First-principles data

Compound; Space group; System; Theory; Remark; Result
rhombohedral Na3LuCl6; R3; neutral V_Cl center (site 1 of 2), supercell of 30 atoms; DFT-HSE06; -; "calculated widest gap near the Fermi level 4.403 eV; calculated gap between filled and empty levels 1.060 eV; net spin moment of the cell 1 μB; largest spin moment on one atom 0.111 μB"
trigonal In2Al4N5As; P3m1; neutral V_In center (site 1 of 2), supercell of 48 atoms; DFT (LDA); doubtful; "net spin moment of the cell 0.000 μB; largest spin moment on one atom 0.000 μB"
Y2AgSn; P4/mmm; Pt substituting for Ag, 25% Pt; HISS; -; density of states within about 0.4 eV of the Fermi level 0.472 states/eV per atom
InGa5Te3Se3; -; neutral Se_Te center (site 1 of 3) in a sheet, supercell of 36 atoms; DFT-PBEsol; -; electron affinity 3.66 eV